Crystal  Symmetry  Case  Theory  Remark  Result
S substituting for Al at the Σ5 (210)[001] symmetric tilt grain boundary in L12 Al3Sc  -  one solute atom per 1.12 nm²  RPBE  not checked against measurements  segregation energy at the most stable site, relative to a substitutional site in bulk Al3Sc (negative = favorable segregation) -1.21 eV
an O vacancy near the interface of SiO2 on Si(001)  -  0.6 Å into the amorphous SiO2 from interface 2, at a site bonded to 2 Si  HSE06  one site in one model; one charge is only metastable; this method missed its lab check  trap energy ET − EV for the +2/+1 transition, referenced to the Si valence band -0.23 eV; trap depth below the Si conduction band, +2/+1 transition 1.36 eV; trap energy ET − EV for the +2/+1 transition, with respect to the a-SiO2 valence band 3.62 eV; E_CBM(a-SiO2) − ε(+2/+1) 3.85 eV; trap energy ET − EV for the +2/0 transition, referenced to the Si valence band -0.92 eV; trap depth below the Si conduction band, +2/0 transition 2.04 eV
amorphous SiO2 surface with an OH density of 4.1 nm⁻²  -  reaction RuCpEt(CO)2 → Ru(C5H5)Et(CO)* + CO (RuCpEt(CO)2 = dicarbonyl(cyclopentadienyl)(ethyl)ruthenium) at a full inhibitor layer of (dimethylamino)trimethylsilane (bound by SiMe3(NMe2) + H* → SiC3H9* + C2H7N; 2.8 per nm²), surface cell area 1.45 nm², p = 10 Pa  transition-state theory on HSE06-D3(BJ)//r2SCAN+rVV10  not checked against measurements; from a constrained structure, not a true saddle; one patch of a glass that a learned potential made; the final products' energy is unknown; the slab has a lower form; with estimated vibrations  log10 of the net rate per site in s⁻¹ at 150 °C, ignoring competing reactions -51.4; log10 of the net rate per site in s⁻¹ at 250 °C, ignoring competing reactions -41.8; log10 of the net rate per site in s⁻¹ at 350 °C, ignoring competing reactions -35.2
one Re adatom on free-standing monolayer 1H-MoS2 with a 21.8° pentagon-heptagon tilt boundary containing Mo-Mo bonds  -  -  RPBE on r2SCAN+rVV10 geometries  the same calculation in r2SCAN+rVV10 missed its lab check  energy at the most stable site relative to an adatom on the pristine sheet -4.11 eV
single Rh adatom at an A-type step on Rh(111) with Ni in every other edge site  -  -  RPBE  the same calculation in r2SCAN+rVV10 missed its lab check on metal adatoms; the slab's magnetism may be an artefact; the added element's arrangement is assumed  adatom adsorption energy at the lower step edge, referenced to the isolated atom (negative if bound) -4.636 eV
Cu self-adatom on fcc Cu(111)  -  in a larger supercell of 150 lattice sites, no surface reconstruction  RPBE  the same calculation in r2SCAN missed its lab check  activation energy for migration 0.05 eV
ZrO2  Pca21  Ge on Zr's site  G0W0 from r2SCAN + r2SCAN relaxation energies  the host's gap may be too narrow; the carriers probably lie mostly on the host's atoms; not converged with the cell's size; not checked against measurements  (0/2-) CTL above the VBM 3.96 eV
gaseous TaO2Br  -  name: bromodioxotantalum  ωB97M-V without VV10//ωB97X-D3(BJ)  -  electric dipole moment 5.03 D
bare TiN(100) surface  -  In atom (bonded to 3 C, and to N of the surface) of intact adsorbed InMe3, adsorption density 0.86 nm⁻²  r2SCAN on r2SCAN+rVV10 geometries  the hole is probably overscreened in this small cell  Bader charge of In with the core hole (hole charge included) 1.52 e; change in adsorbate Bader electron population from the ground state to the core-hole state (overestimates electron transfer) 0.46
isolated TiO2(110) slab of 3 cation planes built from the α-PbO2-like Pbcn phase  -  Miller indices referred to a 4.5 × 5.5 × 4.9 Å cell, clean surface  r2SCAN+rVV10  not checked against measurements  ⟨d_bond⟩ in cation layer 1 from the surface (both faces averaged) 1.906 Å; ⟨d_bond⟩ in cation layer 2 from the surface (both faces averaged) 1.938 Å
SiHCl2 adsorbed on Si-terminated tetragonal MoSi2(112)  -  -  optB88-vdW//rev-vdW-DF2  the same calculation in rev-vdW-DF2 missed its lab check; some starts fell apart, so it may be short-lived  formation energy referenced to gas-phase HCl, SiH4 and H2 -2.72 eV
spinel nickel cobalt sulfide  -  r2SCAN-optimized geometry  LAK + Boltzmann transport with a constant relaxation time  the same calculation in r2SCAN missed its lab check on Hall coefficients for a constant mean free path  ordinary RH (295 K, B → 0) -1.94 ×10⁻¹⁰ m³/C
surface reaction SiIOCH3_ads → CH3O_ads + SiI_ads on NbSi2(10-12), Si termination  -  -  harmonic transition-state theory on r2SCAN+rVV10//rev-vdW-DF2  the same calculation in rev-vdW-DF2 missed its lab check on barriers; the surface itself rearranges; the barrier may be too low, as DFT didn't follow the whole path  log10 k_fwd (s⁻¹) at 200 °C 12.3; log10 k_fwd (s⁻¹) at 300 °C 12.4; log10 k_fwd (s⁻¹) at 400 °C 12.5
cuprite (dicopper oxide)  -  H–vacancy defect pair (H_i–V_Cu), charge 0, atom: O with 1 H at 1.04 Å and 3 Cu at 1.89 Å, 1.0 Å from the defect  r2SCAN ΔSCF  such values missed their lab check  EB(O 1s) − EB(O 1s, perfect crystal) 0.95 eV; initial-state term of ΔEB(O 1s) (defective minus perfect crystal) 0.46 eV; ΔEB(O 1s) due to final-state effects (vs. the pristine host) 0.49 eV
H interstitial in amorphous InGaZnO4  -  168-atom supercell, sample 2  r2SCAN  a learned potential made the glass; not checked against measurements  E_mean over all O sites − E_min (lowest found), charge state +1 0.80 eV; σ(E) across all O sites at charge +1 0.40 eV
Σ53 (720)[001] symmetric tilt grain boundary in fcc Al  -  -  RPBE  not checked against measurements; the work of separation may be too high  work of separation into two free surfaces 1.36 J/m²